Computed values

S migration by the interstitial mechanism in TaN in P-6m2 (at rest S takes a site of N and pushes that atom out) was studied in r²SCAN+rVV10 on rescaled r²SCAN geometries (remark: not checked against measurements; the small cell strains the interstitial, raising its energy; the small cell strains the saddle, raising its energy; a lower path may have been missed), where its diffusion barrier in the (001) plane without zero-point correction equals 4.94 eV and its diffusion barrier in the (001) plane with r2SCAN zero-point correction equals 4.91 eV.
Br diffusing interstitially in tantalum heminitride in P$\bar{3}$1m, No. 162 was studied in r²SCAN+rVV10 on rescaled r²SCAN geometries (remark: not checked against measurements; the lowest interstitial has a host atom off its site, which may take a high barrier to reach; in the undisturbed crystal it would dissolve less, bind to vacancies more strongly and perhaps move faster; the small cell strains the interstitial, raising its energy; the small cell strains the saddle, raising its energy; reaching this path from the most stable site may cost more), where its diffusion barrier in the (001) plane without zero-point correction equals 0.63 eV and its diffusion barrier in the (001) plane with r2SCAN zero-point correction equals 0.62 eV.